When Y<sub>3</sub>PSb<sub>2</sub> (space group P-3m1) (+1.5% biaxial (0001) strain at constant perpendicular cell length) is calculated with r2SCAN, the DOS within ~0.2 eV of E<sub>F</sub> is 0.121 states/eV per atom, the strain-induced change in total energy is 6.074 meV per atom and the average in-plane normal stress (+ tensile, − compressive) is 2.272 GPa.
When RaSr<sub>2</sub>PdO<sub>5</sub> (space group Immm) is calculated with r2SCAN, the DOS within ~0.2 eV of E<sub>F</sub> is 0.225 states/eV per atom.
We ran rev-vdW-DF2 on RuCu<sub>2</sub>O<sub>5</sub> (space group I4mm) (-2.4% biaxial (001) strain at constant perpendicular cell length) and found that its DOS within ~0.2 eV of E<sub>F</sub> is 0.219 states/eV per atom, its strain-induced change in total energy is 14.91 meV per atom and its average in-plane normal stress (+ tensile, − compressive) is -5.641 GPa.
When NbMoN<sub>2</sub> (space group P-3m1) is calculated with LAK, the DOS within ~0.2 eV of E<sub>F</sub> is 0.401 states/eV per atom and the avg. Fermi velocity v<sub>F</sub> is 5.936 10⁵ m/s.
When B2 NiTi (space group Pm-3m) (at 16 GPa) is calculated with TPSS, the DOS within ~0.2 eV of E<sub>F</sub> is 1.292 states/eV per atom and the avg. Fermi velocity v<sub>F</sub> is 3.677 10⁵ m/s.
We ran r²SCAN+SOC on Cu<sub>2</sub>Ni (space group P-3m1) and found that its DOS within ~0.2 eV of E<sub>F</sub> is 0.568 states/eV per atom.
When MnFe<sub>5</sub>Ga<sub>4</sub> (space group P4/mmm) (+2.25% shear, axes [100] and [001]) is calculated with LDA, the DOS within ~0.2 eV of E<sub>F</sub> is 1.220 states/eV per atom, the spin polarisation in the vicinity of the Fermi level is -17.01 % and the maximum spin magnetic moment on a single atom is 1.891 μ_B.
When Ca<sub>2</sub>CoPt<sub>3</sub> (space group R-3m) is calculated with r2SCAN (remark: not the ground state), the DOS within ~0.2 eV of E<sub>F</sub> is 0.489 states/eV per atom, the spin polarisation in the vicinity of the Fermi level is -0.89 % and the maximum spin magnetic moment on a single atom is 1.926 μ_B.
We ran WC on BaPdSn<sub>2</sub> (space group Cmcm) and found that its DOS within ~0.2 eV of E<sub>F</sub> is 0.543 states/eV per atom.
We ran r²SCAN+D3(BJ) on 1T-TiSe<sub>2</sub> (uniaxially strained by +1.5% along [1-100], zero transverse strain) and found that its DOS within ~0.2 eV of E<sub>F</sub> is 0.211 states/eV per atom, its avg. Fermi velocity v<sub>F</sub> is 2.989 10⁵ m/s, its strain-induced change in total energy is 1.716 meV per atom and its uniaxial stress (+ tensile, − compressive) is 1.802 GPa.
When Ir4CuAl3 (space group Pmmm) is calculated with HSE03, the DOS within ~0.2 eV of E<sub>F</sub> is 0.310 states/eV per atom.
When Hf<sub>3</sub>Pd<sub>2</sub>Al<sub>3</sub> (space group P-62m) is calculated with HSE06, the DOS within ~0.2 eV of E<sub>F</sub> is 0.434 states/eV per atom.
When Hf4BC3 (space group Pm-3m) (+2.4% uniaxial strain along [111], other dimensions held) is calculated with BLYP, the DOS within ~0.2 eV of E<sub>F</sub> is 0.282 states/eV per atom, the strain-induced change in total energy is 9.024 meV per atom and the uniaxial stress (+ tensile, − compressive) is 9.017 GPa.
We ran optB86b-vdW on Ba2TaTiO6 (space group P4/mmm) and found that its DOS within ~0.2 eV of E<sub>F</sub> is 0.232 states/eV per atom.
When V<sub>2</sub>TiSi<sub>2</sub>C<sub>5</sub> (space group P3m1) ((0001) in-plane biaxial strain of +1%) is calculated with HSE06 (remark: doubtful: the average over energy may be far from the value at the Fermi level itself, and can even change the other way), the DOS within ~0.2 eV of E<sub>F</sub> is 0.234 states/eV per atom.
When TaMoAuAl<sub>5</sub> (space group Pmm2) ((100) in-plane biaxial strain of -0.5%) is calculated with r²SCAN+SOC, the DOS within ~0.2 eV of E<sub>F</sub> is 0.290 states/eV per atom.
We ran PBEsol on ZrW2VC4 (space group C2/m) and found that its DOS within ~0.2 eV of E<sub>F</sub> is 0.394 states/eV per atom.
We ran rVV10 on Ti<sub>4</sub>VN<sub>4</sub> (space group I4/m) and found that its DOS within ~0.2 eV of E<sub>F</sub> is 0.475 states/eV per atom.
When SnMoSe4 (space group P2/m) is calculated with LDA, the DOS within ~0.2 eV of E<sub>F</sub> is 0.577 states/eV per atom.
When VCrB<sub>2</sub> (space group Amm2) is calculated with r2SCAN, the DOS within ~0.2 eV of E<sub>F</sub> is 0.522 states/eV per atom and the avg. Fermi velocity v<sub>F</sub> is 3.640 10⁵ m/s.
When Sr<sub>3</sub>Cd<sub>2</sub>SnGe (space group Imm2) is calculated with r2SCAN, the DOS within ~0.2 eV of E<sub>F</sub> is 0.498 states/eV per atom.
When Li<sub>4</sub>RhAg<sub>3</sub> (space group R-3m) is calculated with LDA, the DOS within ~0.2 eV of E<sub>F</sub> is 0.295 states/eV per atom.
When CaCo5 (space group P6/mmm) is calculated with MGGAC (remark: doubtful: the cells may be in different spin or electronic states, so their differences needn't come from the stated change), the DOS within ~0.2 eV of E<sub>F</sub> is 0.804 states/eV per atom, the spin polarisation in the vicinity of the Fermi level is -72.76 % and the maximum spin magnetic moment on a single atom is 1.900 μ_B.
We ran LDA on ZrV<sub>2</sub>N (space group P4/nmm) and found that its DOS within ~0.2 eV of E<sub>F</sub> is 0.805 states/eV per atom.
When Ba<sub>3</sub>BiO (space group Pm-3m) is calculated with PBEsol, the DOS within ~0.2 eV of E<sub>F</sub> is 0.513 states/eV per atom.
We ran WC on Hf<sub>2</sub>Pt<sub>6</sub>C (space group Fm-3m) (cell parameters taken from Hf<sub>2</sub>Rh<sub>6</sub>C) and found that its DOS within ~0.2 eV of E<sub>F</sub> is 0.706 states/eV per atom.
We ran HSE12 on CaCoNiGa2 (space group P42/mmc) (on the lattice of CaCoNiSi2) and found that its DOS within ~0.2 eV of E<sub>F</sub> is 0.339 states/eV per atom.
When Ga<sub>2</sub>B<sub>2</sub>N<sub>3</sub>Sb (space group P3m1) (cell parameters taken from Ga<sub>2</sub>B<sub>2</sub>N<sub>3</sub>As) is calculated with r²SCAN+rVV10, the DOS within ~0.2 eV of E<sub>F</sub> is 0.163 states/eV per atom.
When 1T-PdTe<sub>2</sub> ((10-10) in-plane biaxial strain of +3%) is calculated with r²SCAN+SOC, the DOS within ~0.2 eV of E<sub>F</sub> is 0.479 states/eV per atom, the avg. Fermi velocity v<sub>F</sub> is 5.574 10⁵ m/s, the strain-induced change in total energy is 10.35 meV per atom and the average in-plane normal stress (+ tensile, − compressive) is 2.109 GPa.
We ran LDA on CaMgZn<sub>2</sub>Al<sub>2</sub> (space group P-3m1) and found that its DOS within ~0.2 eV of E<sub>F</sub> is 0.389 states/eV per atom.
When HfTa2Zn3 (space group P4/mmm) is calculated with LDA, the DOS within ~0.2 eV of E<sub>F</sub> is 0.466 states/eV per atom.
When Zr<sub>2</sub>NiBiP (space group P6<sub>3</sub>/mmc) is calculated with BLYP, the DOS within ~0.2 eV of E<sub>F</sub> is 0.834 states/eV per atom.